First-principles data

[PBE] InGa3O6 [Cm], +1.2% biaxial strain in the (100) plane: conduction-band effective mass = 0.18 m_e
[AM05] Mn2NCl [P3m1, #156], lattice parameters set to Co2NCl values: electronic density of states near the Fermi level (within about 0.2 eV) = 0.785 states/eV per atom, ⟨v_F⟩ = 1.964 10⁵ m/s, near-E_F spin polarization = 58.76 %, maximum local spin moment = 2.900 Bohr magnetons